Calculated properties

CsSrI3 (space group #63)
functional: r2SCAN+rVV10
change of the mean refractive index with pressure: 43.82 10⁻³ per GPa
largest stress-optic coefficient: 15.2 per TPa
largest acousto-optic figure of merit for longitudinal sound: 60.98 10⁻¹⁵ s³/kg
largest Brillouin figure n⁷p²/ρv: 420.8 10⁻⁹ m² s/kg

BaBiO2Cl (space group Cmcm)
functional: r2SCAN+rVV10
change of the mean refractive index with pressure: 15.24 10⁻³ per GPa
largest stress-optic coefficient: 10.1 per TPa
largest acousto-optic figure of merit for longitudinal sound: 15.65 10⁻¹⁵ s³/kg
largest Brillouin figure n⁷p²/ρv: 264 10⁻⁹ m² s/kg

spinel HgAl2S4
functional: DFT (r2SCAN)
change of the mean refractive index with pressure: -4.74 10⁻³ per GPa
largest stress-optic coefficient: 32.51 per TPa
largest acousto-optic figure of merit for longitudinal sound: 9.85 10⁻¹⁵ s³/kg
largest Brillouin figure n⁷p²/ρv: 15.7 10⁻⁹ m² s/kg

RaAgTeF (space group P4/nmm)
functional: r2SCAN+rVV10
change of the mean refractive index with pressure: 11.21 10⁻³ per GPa
largest acousto-optic figure of merit for longitudinal sound: 16.08 10⁻¹⁵ s³/kg
largest Brillouin figure n⁷p²/ρv: 1259 10⁻⁹ m² s/kg

LiAgO (space group #139)
functional: r2SCAN+rVV10
change of the mean refractive index with pressure: 10.32 10⁻³ per GPa
largest stress-optic coefficient: 18.7 per TPa
largest acousto-optic figure of merit for longitudinal sound: 9.95 10⁻¹⁵ s³/kg
largest Brillouin figure n⁷p²/ρv: 493.4 10⁻⁹ m² s/kg

Rb2GeTeSe2 (space group C2/m)
functional: r2SCAN+rVV10
change of the mean refractive index with pressure: 72.54 10⁻³ per GPa
largest stress-optic coefficient: 151.6 per TPa
largest acousto-optic figure of merit for longitudinal sound: 488.96 10⁻¹⁵ s³/kg
largest Brillouin figure n⁷p²/ρv: 1522.7 10⁻⁹ m² s/kg

K2CuP (space group #63)
functional: r2SCAN+rVV10
change of the mean refractive index with pressure: 22.57 10⁻³ per GPa
largest stress-optic coefficient: 99.07 per TPa
largest acousto-optic figure of merit for longitudinal sound: 183.44 10⁻¹⁵ s³/kg
largest Brillouin figure n⁷p²/ρv: 716 10⁻⁹ m² s/kg

NaLi2PH2 (space group #26)
functional: DFT (r2SCAN)
change of the mean refractive index with pressure: 22.01 10⁻³ per GPa
largest stress-optic coefficient: 20.89 per TPa
largest acousto-optic figure of merit for longitudinal sound: 21.66 10⁻¹⁵ s³/kg
largest Brillouin figure n⁷p²/ρv: 1389.7 10⁻⁹ m² s/kg

Bi2O3 (space group Iba2)
functional: r2SCAN+rVV10
change of the mean refractive index with pressure: 38.75 10⁻³ per GPa
largest stress-optic coefficient: 21.36 per TPa
largest acousto-optic figure of merit for longitudinal sound: 103.96 10⁻¹⁵ s³/kg
largest Brillouin figure n⁷p²/ρv: 887 10⁻⁹ m² s/kg

YInS2 (space group R-3m)
functional: r2SCAN+rVV10
change of the mean refractive index with pressure: 36.55 10⁻³ per GPa
largest stress-optic coefficient: 35.88 per TPa
largest acousto-optic figure of merit for longitudinal sound: 77.69 10⁻¹⁵ s³/kg
largest Brillouin figure n⁷p²/ρv: 4888 10⁻⁹ m² s/kg

Cs2GeBrCl3 (space group #39)
functional: r2SCAN+rVV10
change of the mean refractive index with pressure: 141.07 10⁻³ per GPa
largest stress-optic coefficient: 154.15 per TPa
largest acousto-optic figure of merit for longitudinal sound: 1170.6 10⁻¹⁵ s³/kg
largest Brillouin figure n⁷p²/ρv: 13727.2 10⁻⁹ m² s/kg

Ba2H3I (space group #164)
functional: DFT (r2SCAN)
change of the mean refractive index with pressure: 21.04 10⁻³ per GPa
largest stress-optic coefficient: 17.89 per TPa
largest acousto-optic figure of merit for longitudinal sound: 19.9 10⁻¹⁵ s³/kg

RbGaSn2O6 (space group #12)
functional: r2SCAN+rVV10
change of the mean refractive index with pressure: 1.65 10⁻³ per GPa
largest acousto-optic figure of merit for longitudinal sound: 1.13 10⁻¹⁵ s³/kg
largest Brillouin figure n⁷p²/ρv: 33.4 10⁻⁹ m² s/kg

CsYCdTe3 (space group #63)
functional: r2SCAN+rVV10
change of the mean refractive index with pressure: 54.25 10⁻³ per GPa
largest stress-optic coefficient: 23.93 per TPa
largest acousto-optic figure of merit for longitudinal sound: 171 10⁻¹⁵ s³/kg
largest Brillouin figure n⁷p²/ρv: 1222.1 10⁻⁹ m² s/kg

α-Na2MoO4
functional: r2SCAN+rVV10
change of the mean refractive index with pressure: 5.71 10⁻³ per GPa
largest stress-optic coefficient: 5.4 per TPa
largest acousto-optic figure of merit for longitudinal sound: 1.86 10⁻¹⁵ s³/kg
largest Brillouin figure n⁷p²/ρv: 91.8 10⁻⁹ m² s/kg

N-phase NaNbO3
functional: r2SCAN+rVV10
change of the mean refractive index with pressure: 6.11 10⁻³ per GPa
largest stress-optic coefficient: 48 per TPa
largest acousto-optic figure of merit for longitudinal sound: 10.88 10⁻¹⁵ s³/kg
largest Brillouin figure n⁷p²/ρv: 886.2 10⁻⁹ m² s/kg

PbO (space group #15)
functional: r2SCAN+rVV10
change of the mean refractive index with pressure: 58.10 10⁻³ per GPa
largest stress-optic coefficient: 64.5 per TPa
largest acousto-optic figure of merit for longitudinal sound: 270.84 10⁻¹⁵ s³/kg
largest Brillouin figure n⁷p²/ρv: 1570.5 10⁻⁹ m² s/kg

Tl2SnO3 (space group #62)
functional: r2SCAN+rVV10
change of the mean refractive index with pressure: 29.23 10⁻³ per GPa
largest stress-optic coefficient: 36.88 per TPa
largest acousto-optic figure of merit for longitudinal sound: 122.14 10⁻¹⁵ s³/kg
largest Brillouin figure n⁷p²/ρv: 2194 10⁻⁹ m² s/kg

CaTeF6 (space group P1)
functional: DFT (r2SCAN)
change of the mean refractive index with pressure: 20.37 10⁻³ per GPa
largest acousto-optic figure of merit for longitudinal sound: 14.86 10⁻¹⁵ s³/kg
largest Brillouin figure n⁷p²/ρv: 192.6 10⁻⁹ m² s/kg

Ca2H3I (space group #164)
functional: r2SCAN+rVV10
change of the mean refractive index with pressure: 13.88 10⁻³ per GPa
largest stress-optic coefficient: 18.9 per TPa
largest acousto-optic figure of merit for longitudinal sound: 10.78 10⁻¹⁵ s³/kg
largest Brillouin figure n⁷p²/ρv: 465 10⁻⁹ m² s/kg

Rb2HgO2 (space group #139)
functional: DFT (r2SCAN)
change of the mean refractive index with pressure: 16.49 10⁻³ per GPa
largest stress-optic coefficient: 10.43 per TPa
largest acousto-optic figure of merit for longitudinal sound: 11.1 10⁻¹⁵ s³/kg

LiBeP (space group F-43m)
functional: r2SCAN+rVV10
change of the mean refractive index with pressure: 1.36 10⁻³ per GPa
largest stress-optic coefficient: 18.98 per TPa
largest acousto-optic figure of merit for longitudinal sound: 5.30 10⁻¹⁵ s³/kg
largest Brillouin figure n⁷p²/ρv: 499 10⁻⁹ m² s/kg

KAsSe2 (space group #15)
functional: DFT (r2SCAN)
change of the mean refractive index with pressure: 63.64 10⁻³ per GPa
largest acousto-optic figure of merit for longitudinal sound: 152.04 10⁻¹⁵ s³/kg
largest Brillouin figure n⁷p²/ρv: 4809.8 10⁻⁹ m² s/kg

CsLaTe2 (space group #166)
functional: r2SCAN+rVV10
change of the mean refractive index with pressure: 29.77 10⁻³ per GPa
largest stress-optic coefficient: 19.7 per TPa
largest acousto-optic figure of merit for longitudinal sound: 35.7 10⁻¹⁵ s³/kg
largest Brillouin figure n⁷p²/ρv: 746.6 10⁻⁹ m² s/kg

NaHS (space group #160)
functional: r2SCAN+rVV10
change of the mean refractive index with pressure: 17.82 10⁻³ per GPa
largest stress-optic coefficient: 58.8 per TPa
largest acousto-optic figure of merit for longitudinal sound: 9.65 10⁻¹⁵ s³/kg
largest Brillouin figure n⁷p²/ρv: 350.3 10⁻⁹ m² s/kg

RbCuSe (space group #63)
functional: r2SCAN+rVV10
change of the mean refractive index with pressure: 39.58 10⁻³ per GPa
largest stress-optic coefficient: 41.2 per TPa
largest acousto-optic figure of merit for longitudinal sound: 84.65 10⁻¹⁵ s³/kg
largest Brillouin figure n⁷p²/ρv: 1330.7 10⁻⁹ m² s/kg

Na2Te (space group #225)
functional: DFT (r2SCAN)
change of the mean refractive index with pressure: 5.18 10⁻³ per GPa
largest stress-optic coefficient: 10.98 per TPa
largest acousto-optic figure of merit for longitudinal sound: 1.40 10⁻¹⁵ s³/kg

LiAuF6 (space group #148)
functional: DFT (r2SCAN)
change of the mean refractive index with pressure: 27.17 10⁻³ per GPa
largest stress-optic coefficient: 10.6 per TPa
largest acousto-optic figure of merit for longitudinal sound: 21.26 10⁻¹⁵ s³/kg

Pb4SeBr6 (space group Cm)
functional: DFT (r2SCAN)
change of the mean refractive index with pressure: 69.64 10⁻³ per GPa
largest stress-optic coefficient: 168.32 per TPa
largest acousto-optic figure of merit for longitudinal sound: 487.54 10⁻¹⁵ s³/kg
largest Brillouin figure n⁷p²/ρv: 1617.5 10⁻⁹ m² s/kg

Cs3CdI5 (space group #140)
functional: r2SCAN+rVV10
change of the mean refractive index with pressure: 63.89 10⁻³ per GPa
largest stress-optic coefficient: 12 per TPa
largest acousto-optic figure of merit for longitudinal sound: 70.69 10⁻¹⁵ s³/kg
largest Brillouin figure n⁷p²/ρv: 427.4 10⁻⁹ m² s/kg

RaHI (space group #129)
functional: r2SCAN+rVV10
change of the mean refractive index with pressure: 25.07 10⁻³ per GPa
largest stress-optic coefficient: 10.76 per TPa
largest acousto-optic figure of merit for longitudinal sound: 35.7 10⁻¹⁵ s³/kg

PbAl2S4 (space group #79)
functional: r2SCAN+rVV10
change of the mean refractive index with pressure: 40.11 10⁻³ per GPa
largest stress-optic coefficient: 31.37 per TPa
largest acousto-optic figure of merit for longitudinal sound: 75.4 10⁻¹⁵ s³/kg